First-principles data

Q: What does harmonic free energies on optB88-vdW//rev-vdW-DF2 give for a layer of PF$_3$ adsorbed on the nickel/silicon-terminated (010) face of NiSi (indexed with b < a < c) (lateral cell area: 1.16 nm²) (remark: not checked against measurements; rough, and ignores reactions)?
A: The equilibrium surface coverage at 200 °C under 10 Pa of PF$_3$ is 0.0 per nm², the equilibrium surface coverage at 300 °C under 10 Pa of PF$_3$ is 0.0 per nm² and the equilibrium surface coverage at 400 °C under 10 Pa of PF$_3$ is 0.0 per nm².

Task: estimate the harmonic free energies on rev-vdW-DF2 result for Hf/N-terminated HfN(100) with an adlayer of Cl atoms (lateral cell area: 1.03 nm²) (remark: not checked against measurements; rough, and ignores reactions).
Answer: equilibrium surface coverage at 200 °C under 10 Pa of Cl$_2$ 9.7 per nm², equilibrium surface coverage at 300 °C under 10 Pa of Cl$_2$ 9.7 per nm² and equilibrium surface coverage at 400 °C under 10 Pa of Cl$_2$ 8.8 per nm²

Q: What does harmonic free energies on RPBE//rev-vdW-DF2 give for NO adlayer/HfSi(210) (Si-terminated, b < c < a) (lateral cell area: 1.07 nm²) (remark: not checked against measurements; rough, and ignores reactions)?
A: The equilibrium surface coverage at 200 °C under 10 Pa of NO is 5.6 per nm², the equilibrium surface coverage at 300 °C under 10 Pa of NO is 3.7 per nm² and the equilibrium surface coverage at 400 °C under 10 Pa of NO is 3.7 per nm².

Task: estimate the harmonic free energies on optB88-vdW//rev-vdW-DF2 result for the H adatom layer on the Si/Ti-terminated TiSi$_2$(131) slab (Strukturbericht C54, bulk lattice parameters a < b < c) (lateral cell area: 1.11 nm²) (remark: not checked against measurements; rough, and ignores reactions).
Answer: equilibrium surface coverage at 200 °C under 10 Pa of H$_2$ 0.0 per nm², equilibrium surface coverage at 300 °C under 10 Pa of H$_2$ 0.0 per nm² and equilibrium surface coverage at 400 °C under 10 Pa of H$_2$ 0.0 per nm²

Q: What does harmonic free energies on rev-vdW-DF2 give for NH$_3$ adsorbed on Ru(10$\bar{1}$1) (lateral cell area: 0.93 nm²) (remark: rough, and ignores reactions)?
A: The equilibrium surface coverage at 200 °C under 10 Pa of NH$_3$ is 1.1 per nm², the equilibrium surface coverage at 300 °C under 10 Pa of NH$_3$ is 0.0 per nm² and the equilibrium surface coverage at 400 °C under 10 Pa of NH$_3$ is 0.0 per nm².

Q: What does harmonic free energies on optB88-vdW//rev-vdW-DF2 give for an adsorption layer of NH$_3$ on the molybdenum/nitrogen-terminated (001) facet of beta-phase Mo$_2$N (lateral cell area: 1.08 nm²) (remark: not checked against measurements; rough, and ignores reactions)?
A: The equilibrium surface coverage at 200 °C under 10 Pa of NH$_3$ is 0.9 per nm², the equilibrium surface coverage at 300 °C under 10 Pa of NH$_3$ is 0.0 per nm² and the equilibrium surface coverage at 400 °C under 10 Pa of NH$_3$ is 0.0 per nm².

Task: estimate the harmonic free energies on rev-vdW-DF2 result for PF$_3$ adlayer on Si-terminated Mo$_5$Si$_3$(110) (lateral cell area: 1.01 nm²) (remark: not checked against measurements; rough, and ignores reactions).
Answer: equilibrium surface coverage at 200 °C under 10 Pa of PF$_3$ 0.0 per nm², equilibrium surface coverage at 300 °C under 10 Pa of PF$_3$ 0.0 per nm² and equilibrium surface coverage at 400 °C under 10 Pa of PF$_3$ 0.0 per nm²

Task: estimate the harmonic free energies on r²SCAN+rVV10//rev-vdW-DF2 result for an adlayer of NH3 on Co/Si-terminated CoSi2(110) (1.21 nm² cell) (remark: not checked against measurements; rough, and ignores reactions).
Answer: equilibrium surface coverage at 200 °C under 10 Pa of NH$_3$ 0.0 per nm², equilibrium surface coverage at 300 °C under 10 Pa of NH$_3$ 0.0 per nm² and equilibrium surface coverage at 400 °C under 10 Pa of NH$_3$ 0.0 per nm²

Q: What does harmonic free energies on rev-vdW-DF2 give for an adlayer of atomic Zn on Co(0001) (0.85 nm² cell) (remark: not checked against measurements; rough, and ignores reactions)?
A: The equilibrium coverage (400 °C, under 10 Pa of Zn) is 14.1 per nm².

Task: estimate the harmonic free energies on r²SCAN+rVV10//rev-vdW-DF2 result for AlF adsorbed on Ir(111) (lateral cell area: 1.03 nm²) (remark: not checked against measurements; rough, and ignores reactions).
Answer: equilibrium surface coverage at 200 °C under 10 Pa of AlF 14.5 per nm², equilibrium surface coverage at 300 °C under 10 Pa of AlF 14.5 per nm² and equilibrium surface coverage at 400 °C under 10 Pa of AlF 14.5 per nm²

Task: estimate the harmonic free energies on r²SCAN+rVV10//rev-vdW-DF2 result for an adlayer of NO on Si-terminated ZrSi2(021) (axes c < a < b) (0.92 nm² cell) (remark: not checked against measurements; rough, and ignores reactions; a lower bound, as no denser layer was counted).
Answer: equilibrium surface coverage at 200 °C under 10 Pa of NO 10.9 per nm², equilibrium surface coverage at 300 °C under 10 Pa of NO 9.8 per nm² and equilibrium surface coverage at 400 °C under 10 Pa of NO 8.7 per nm²

Q: What does harmonic free energies on rev-vdW-DF2 give for Si/Ti-terminated Ti$_5$Si$_3$(0001) with an adlayer of H atoms (lateral cell area: 1.44 nm²) (remark: not checked against measurements; rough, and ignores reactions)?
A: The equilibrium surface coverage at 200 °C under 10 Pa of H$_2$ is 4.2 per nm², the equilibrium surface coverage at 300 °C under 10 Pa of H$_2$ is 4.2 per nm² and the equilibrium surface coverage at 400 °C under 10 Pa of H$_2$ is 2.1 per nm².

Task: estimate the harmonic free energies on rev-vdW-DF2 result for Al/Ru-terminated RuAl(110) with an adlayer of Cl atoms (lateral cell area: 1.01 nm²) (remark: not checked against measurements; rough, and ignores reactions).
Answer: equilibrium surface coverage at 200 °C under 10 Pa of Cl$_2$ 9.9 per nm², equilibrium surface coverage at 300 °C under 10 Pa of Cl$_2$ 9.9 per nm² and equilibrium surface coverage at 400 °C under 10 Pa of Cl$_2$ 7.9 per nm²